ZnGeO3 [Amm2] by HSE06 hybrid DFT => theoretical least direct gap 3.35 eV, theoretical band gap with spin-orbit coupling 3.35 eV
Gd2SCl4 [C2/c] by HSE06 hybrid DFT => theoretical least direct gap 4.68 eV
FSe [P1, triclinic] by r²SCAN+rVV10 => theoretical least direct gap 1.91 eV
LaPuCl6 [P-6] by HSE06 hybrid DFT => theoretical least direct gap 3.43 eV
LaMnFeO5 [Pbam] by HSE06 hybrid DFT => theoretical least direct gap 3.05 eV
CaSe2Sn [R-3m, rhombohedral] by r²SCAN+rVV10 => theoretical least direct gap 1.21 eV, theoretical band gap with spin-orbit coupling 1.15 eV
Ca2SiSe4 [P21/m] by HSE06 hybrid DFT => theoretical least direct gap 2.93 eV, theoretical band gap with spin-orbit coupling 2.75 eV
Cs2RhBr2Cl4 [I4/mmm] by HSE06 hybrid DFT => theoretical least direct gap 0.85 eV
BH3Se [Pmc21, orthorhombic] by HSE06 hybrid DFT => theoretical least direct gap 5.51 eV, theoretical band gap with spin-orbit coupling 5.47 eV
KNiAsCl6 [P312] by r²SCAN+U+rVV10 => theoretical least direct gap 2.93 eV
Fe2Rb4S5 [P-1, triclinic] by r²SCAN+rVV10 => theoretical least direct gap 1.31 eV
CaP4Si2Sr [I-4, tetragonal] by GW (G0W0@r²SCAN) => theoretical least direct gap 2.41 eV, quasiparticle weight at valence top 0.76, quasiparticle weight at conduction bottom 0.78, theoretical band gap with spin-orbit coupling 2.31 eV, theoretical least direct gap with spin-orbit coupling 2.41 eV
Ga2(TeO3)3·3H2O [R3c, rhombohedral] by HSE06 hybrid DFT => theoretical least direct gap 5.30 eV, theoretical band gap with spin-orbit coupling 5.26 eV, theoretical least direct gap with spin-orbit coupling 5.26 eV
Bi3FO4 [R-3m, rhombohedral] by r2SCAN meta-GGA => theoretical least direct gap 2.71 eV, theoretical band gap with spin-orbit coupling 2.44 eV
BBaBiO4 [C2/m, monoclinic] by HSE06 hybrid DFT => theoretical least direct gap 4.62 eV, theoretical band gap with spin-orbit coupling 4.02 eV, theoretical least direct gap with spin-orbit coupling 4.48 eV
Li4PuO5 [I4/m] by HSE06 hybrid DFT => theoretical least direct gap 2.87 eV
AuO4Rb4 [I4/m, tetragonal] by HSE06 hybrid DFT => theoretical least direct gap 1.05 eV
TlCmTe2 [R-3m, rhombohedral] by r²SCAN+rVV10 => theoretical least direct gap 0.99 eV
Ge2S14Y6Zn [P3, trigonal] by HSE06 hybrid DFT => theoretical least direct gap 3.04 eV, theoretical band gap with spin-orbit coupling 3.02 eV
AsIrSe [Pca21, orthorhombic] by HSE06 hybrid DFT => theoretical least direct gap 2.67 eV, theoretical band gap with spin-orbit coupling 1.90 eV, theoretical least direct gap with spin-orbit coupling 2.67 eV
C4H14F6N8S2Si [P-1, triclinic] by HSE06 hybrid DFT => theoretical least direct gap 4.33 eV, theoretical band gap with spin-orbit coupling 4.33 eV
O6Pd2Pu [P-31m, trigonal] by HSE06 hybrid DFT => theoretical least direct gap 2.84 eV
Br5Cu2Li2 [P-1, triclinic] by HSE06 hybrid DFT => theoretical least direct gap 0.75 eV
OSTi [P21/m, monoclinic] by HSE06 hybrid DFT => theoretical least direct gap 1.59 eV, theoretical band gap with spin-orbit coupling 1.54 eV
Li2GeWO6 [R3] by HSE06 hybrid DFT => theoretical least direct gap 4.36 eV, theoretical band gap with spin-orbit coupling 4.27 eV, theoretical least direct gap with spin-orbit coupling 4.29 eV
lanthanum oxytelluride [I4/mmm, tetragonal] by HSE06 hybrid DFT => theoretical least direct gap 3.06 eV, theoretical band gap with spin-orbit coupling 2.58 eV, theoretical least direct gap with spin-orbit coupling 2.76 eV
BrCl2HgRb [Cmcm, orthorhombic] by r²SCAN+rVV10 => theoretical least direct gap 2.36 eV, theoretical band gap with spin-orbit coupling 2.09 eV
YSb3S6 [P21/m] by HSE06 hybrid DFT => theoretical least direct gap 1.53 eV, theoretical band gap with spin-orbit coupling 1.49 eV, theoretical least direct gap with spin-orbit coupling 1.50 eV
Ba3Al2N4 [C2/c] by HSE06 hybrid DFT => theoretical least direct gap 2.39 eV, theoretical band gap with spin-orbit coupling 2.26 eV
Al4O9V2 [P-3c1, trigonal] by HSE06 hybrid DFT => theoretical least direct gap 2.63 eV
Na2O6PdTe [P-31c, trigonal] by HSE06 hybrid DFT => theoretical least direct gap 3.41 eV, theoretical band gap with spin-orbit coupling 3.40 eV, theoretical least direct gap with spin-orbit coupling 3.40 eV
HfMgMnSe4 [Imma, orthorhombic] by HSE06 hybrid DFT => theoretical least direct gap 1.02 eV, theoretical band gap with spin-orbit coupling 1.03 eV